Simulation summary

Mn3Cd5Cl16 [No. 8] by r2SCAN+U+rVV10 => E_form -1.4 eV atom⁻¹